DFT results

Crystal  Symmetry  Case  Functional  Remark  Surface energy [J/m²]
Ti2BN(001) slab  Cmcm  t_film = 4.5 Å  HISS  doubtful: it includes the strain energy of another functional's geometry  3.1